DFT results

## rhombohedral LuAlO3 [R32], keeping the ScAlO3 lattice
MACE-MPA-0 (machine-learned potential) results
lowest optical-branch frequency at the BZ center (negative for an imaginary mode): 157.8 1/cm

## tetragonal Mg2TiO4 [P4_122]
DFT-PBE results
remark: doubtful
harmonic average of the effective mass of holes over crystal directions: 1.528 m_e

## rhombohedral Sn3C2 [R3m]
r²SCAN+rVV10 results
average DOS within approximately ±0.2 eV of the Fermi level: 0.183 states/eV per atom

## Ge3As4 [P-43m]
PBEsol+D3(BJ) results
cell volume per atom: 22 Å³/atom